amorphous In-Ga-Zn oxide (In:Ga:Zn = 2:3:1), O atom (bonded to 2 In, 1 Ga and 1 Zn; 3.49 Å from the defect) at an O vacancy holding one H (charge +1; as H on metal; the missing O was bonded to 2 Ga and 1 Zn; nearest metals Ga at 1.7 Å, Ga at 1.7 Å, Zn at 2.6 Å, Ga at 3.5 Å and Zn at 3.5 Å)
functional: LAK on r2SCAN geometries
remark: such values missed their lab check; a learned potential made the glass; includes a lasting rearrangement of the glass
C_Q (e²qQ/h) of ¹⁷O: -0.84 MHz

reaction Ni(acac)* + H* → Ni* + Hacac* on Al-terminated NiAl(100), Hacac: acetylacetone (enol), acac: acetylacetonate
functional: optB88-vdW//rev-vdW-DF2
remark: the same calculation in rev-vdW-DF2 missed its lab check; the saddle is only one stage's, and another may be higher; DFT didn't follow the whole path; an earlier saddle may be higher
E_act vs. separately adsorbed reactants: 1.93 eV

borosilicate glass with a 4:15 molar ratio of boron to silicon (model composition Si30B8O72), reaction B-O + H2 → B-H + H-O of one molecule with one B-O bond, at one 1.37 Å bond picked as typical, with the attacked B bonded to 3 O, and the leaving O to 1 B and 1 Si at an angle of 118° to the bond
functional: PBE0-D3(BJ) on r2SCAN+rVV10 geometries
remark: barely checked against measurements; the glass is a bond-switching model; probably about 0.2 eV too low, to judge by coupled cluster on molecules; the attacked bond doesn't fully break
energy of the activated complex relative to the free gas and the bare glass: 2.00 eV
reaction barrier measured from the molecule's most stable state beside the bond: 1.47 eV

a-InGaZnO4 (6.9 OH/nm²), band of the scissor of SiH2 bonded to N and O (mixed with the C-C stretch of CH3 bonded to C; one mode per cell) at the reacting site before the step O-H* + O-SiH2(NEt2)* → (O)2SiH2* + HNEt2 (earlier: SiH2(NEt2)2 binds at O-H and loses NEt2 as HNEt2), 1.2 nm² cell
functional: r2SCAN+rVV10
remark: such values missed their lab check in r2SCAN+rVV10; one small patch, and a learned potential made the glass
ω_harm: 924 cm-1

B substituting for Pd in amorphous Pd80Si20, mean over sites
functional: PBEsol on r2SCAN geometries
remark: not checked against measurements; a learned potential made the glass; only 2 sites gave a value; sites were chosen for an easy hop of the host's atom
hopping barrier to a neighbouring vacant Pd site: 0.89 eV

interstitial Y in amorphous Zr2Al2O7, charge +3, Fermi level at mid-gap, mean over cells' lowest sites
functional: DD-PBE0 on r2SCAN geometries
remark: not checked against measurements; a learned potential made the glass
solution energy with a gas-phase Y atom as reference: -9.27 eV

amorphous Ga-Zn mixed oxide with a molar Ga-to-Zn ratio of 1:1, O atom (bonded to 3 Ga at 1.83 to 2.11 Å), defect-free, quenched sample 7
functional: r2SCAN with semicore states
remark: such values missed their lab check; a learned potential made the glass
C_Q (e²qQ/h) of ¹⁷O: 5.24 MHz

[TiCl5(H2O)]2− in water, octahedral, doublet
functional: ωB97M-V/SMD//B3LYP-D4 with no outer waters
minimum Ti–Cl Wiberg bond order: 0.50
Ti–Cl Wiberg bond index (highest value): 0.62
WBI(Ti–OH₂): 0.26

Si_Sn in a puckered SnS single layer without substrate
functional: dielectric-dependent range-separated hybrid r2SCAN
remark: the defect holds the carrier little better than the perfect sheet does; the same atoms are lower as another defect; one charge is never the lowest in HSE06 (negative U); an unsure charge correction; a charge is only barely stable; such values missed their lab check
ε(−1/−2) − E_v: 2.66 eV
E_c − ε(−1/−2): 0.42 eV
charge-state transition energy E(-1/-2) on the absolute vacuum scale: -3.01 eV

monoclinic HfO2 (P21/c), C on O's site next to Si on Hf's site, charge -1, spin 1/2, on the O site with 4 Hf at a mean 2.20 Å, about C1 symmetry, nucleus: C with 1 Si at 1.85 Å and 3 Hf at 2.33 to 2.51 Å, part of the defect and with the most spin
functional: r2SCAN on HSE06 geometries
remark: this charge is never the stable one
site spin magnetisation (Voronoi-cell integration): 0.709 electrons

aqueous cleavage of the Si-Si bond of Si(OH)3-SiH2CH3 (a cluster model of carbon-doped silicon) by HF, 3 further explicit waters, etchant at 1 mol/L, associative path
functional: ωB97M-V/C-PCM//B3LYP-D4
remark: this method missed its lab check
effective activation Gibbs energy at 25 °C (maximum rise above the lowest preceding minimum, reactants included): 111.0 kJ/mol
base-10 logarithm of the per-bond Eyring rate in s⁻¹ at 25 °C and an etchant concentration of 1 mol L⁻¹: -6.6

ZrO2(-111) (monoclinic, fluorinated surface, 18.0 F/nm²), reaction ZrI* + F* + HI(g) → ZrI2* + HF(g) at a top Zr atom (originally bonded to 6 F; already out on the surface, 6.4 Å from its lattice site), in a rebuilt form of the surface, 1.33 nm² cell
functional: r2SCAN+rVV10
remark: not checked against measurements; a state may be metastable; the surface has many rebuilt forms, and lower ones may exist; the surface is metastable, as it has a lower form
reaction energy of the ligand uptake step: 0.36 eV

the reaction IrCp(CO)2* → IrCp(CO)* + CO* on Ir(111) precovered with 5.6 CO per nm², 1.61 nm² cell
functional: r2SCAN+rVV10//rev-vdW-DF2
remark: the same calculation in rev-vdW-DF2 missed its lab check on clean surfaces' barriers; an adsorbate's ring lies on the surface, and has nearly left its metal
forward activation barrier from the adsorbed reactant: 0.20 eV

NbSi2 (P6_222, hexagonal), free-standing [2-1-10] NW (diameter 1.18 nm), 36 atoms per repeat, as Nb12Si24
functional: RPBE on rescaled r2SCAN geometries
remark: partly reconstructed from the ideal cut; functionals differ widely on its moments; its moments gain little, and may vanish with more k-points
density of states at the Fermi level: 0.424 states/(eV atom)

gas-phase adduct of Ta(CH3O)2(NH2)3 with NH3 preceding protonolysis to Ta(CH3O)(NH2)4 and CH3OH, singlet
functional: r2SCAN-D4//ωB97X-D3(BJ)
remark: not checked against measurements
H − H(separated reactants) at 298 K: -24.6 kJ/mol

additional H atom in a-W4N, in one cell, at the most stable site, with nearby atoms W 1.88, W 1.94, W 1.96 Å away, without zero-point energy
functional: r2SCAN
remark: not checked against measurements; a learned potential made the glass
absorption energy per atom at the most stable site relative to H2 gas: -0.27 eV

decomposition of surface-bound CHC(CF3)O to surface-bound CC(CF3)O and hydrogen adatom on Rh(100)
functional: optB88-vdW//rev-vdW-DF2
remark: not checked against measurements
ΔE_r (each adsorbed species calculated separately): 0.33 eV

Ni (Fm-3m, cubic), tantalum–vacancy pair moving on the nickel sublattice, path: the lowest for long-range travel
functional: PBEsol
remark: the same calculation in RPBE missed its lab check
activation volume for migration (positive when the barrier increases with pressure): 1.8 Å^3
dE_m/dε for in-plane biaxial strain, (111) plane (ε > 0 in tension, min. over orientations): -50 meV/%
dE_m/dε for in-plane biaxial strain, (111) plane (ε > 0 in tension, max. over orientations): -24 meV/%
(∂E_m/∂ε)_min over orientations, uniaxial stress along [100], tension positive: -95 meV/%
(∂E_m/∂ε)_max over orientations, uniaxial stress along [100], tension positive: 53 meV/%

otherwise bare GaAs(110), reaction PH3(g) + Cl* → PH2* + HCl(g) (exchange with a surface group; the molecule's H atom bonds to the surface group's Cl atom, and the rest of the molecule stays on the surface) at a surface Ga atom, a neighbouring As bears H, 1.35 nm² cell
functional: transition-state theory on rev-vdW-DF2//r2SCAN+rVV10
remark: not checked against measurements; a lower path may exist; the barrier may be largely the molecule's release from another site; the products lie above the transition state
lg(r/s⁻¹) per free surface site, gas → TS, 1 Torr, 400 °C: -2.5
lg(r/s⁻¹) per free surface site, gas → TS, 1 Torr, 550 °C: -1.6
lg(r/s⁻¹) per free surface site, gas → TS, 1 Torr, 700 °C: -0.9
log₁₀ of the first-order rate constant for reaction from the adsorbed state, in s⁻¹, at 400 °C: 2.2
log₁₀ of the first-order rate constant for reaction from the adsorbed state, in s⁻¹, at 550 °C: 4.1
log₁₀ of the first-order rate constant for reaction from the adsorbed state, in s⁻¹, at 700 °C: 5.4

amorphous In-Zn mixed oxide with a molar In-to-Zn ratio of 1:2, Zn atom (bonded to 4 O; 3.78 Å from the defect) at an O vacancy holding two H (charge 0; as two H on metals; the missing O was bonded to 1 In and 3 Zn; nearest metals Zn at 1.9 Å, Zn at 2.0 Å, In at 2.1 Å, Zn at 2.7 Å and Zn at 2.9 Å)
functional: r2SCAN
remark: not checked against measurements; a learned potential made the glass; with the core hole its sign may differ
initial-state Zn 1s core-level binding energy shift relative to the Zn average in the defect-free film: 0.51 eV
Zn 1s binding energy shift without final-state effects, relative to the same atom in the absence of the defect: -0.04 eV

α-cristobalite SiO2(101) with 4.9 single silanols per nm², band of the umbrella of CH3 bonded to Si (3 modes per cell) at the reacting site before the step O-SiMe3* + ZrCp(NMe2)3 → O-Zr(C5H5)(NMe2)2* + SiMe3(NMe2) (earlier: SiMe3(NMe2) binds at O-H and loses NMe2 as HNMe2), 1.6 nm² cell
functional: PBEsol
remark: such values missed their lab check in r2SCAN+rVV10
intensity-weighted harmonic frequency ΣI_iω_i/ΣI_i: 1216 cm-1

freestanding (111)-oriented ZrO2 thin film 6 cation layers thick, cut from the ferroelectric orthorhombic Pca2_1 phase, polar axis c, with 1 × (OH⁻ added on the positive face and H⁺ added on the negative face), doped with 1 Ge for Zr per 46 Å² cell, dopants in the outermost cation layer at the polarization's negative face
functional: one-shot HSE06 on r2SCAN+rVV10 orbitals and geometries
remark: the same calculation in r2SCAN+rVV10 missed its lab check; includes a lasting rearrangement of the host
energy change on moving Ge from the film's middle to the site, negative if favorable: -0.536 eV per Ge

molybdenite (MoS2) (P6_3/mmc, hexagonal), defect pair of a fluorine-on-sulfur substitution and an oxygen-on-sulfur substitution (F(S)–O(S)), 2H polytype, at the measured lattice, charge -1, atom: Mo with 1 O at 2.06 Å, 1 F at 2.14 Å and 4 S at 2.38 to 2.41 Å, 2.1 Å from the defect
functional: HSE06 ΔSCF on r2SCAN geometries
remark: such values missed their lab check, which had only other elements
Mo 3d core-level shift relative to the perfect crystal: -0.25 eV

an antiparallel bilayer of GaSe-type AlS on HfS2 midway between AbC AccA and AbC BaaB stacking, sites lettered from the bottom, anions in capitals, strained to a common lattice
functional: LDA
remark: not checked against measurements
energy relative to AbC AccA stacking: 20.85 meV per unit cell
interlayer gap Δz between the interfacial atomic planes: 3.072 angstrom
Δφ (electrostatic potential in vacuum, above minus below): 85.8 mV